First-principles data

We ran MACE-MPA-0 (machine-learned potential) on TaAgPdCu (P4/nmm) and found that its volume is 15.7 Å³/atom.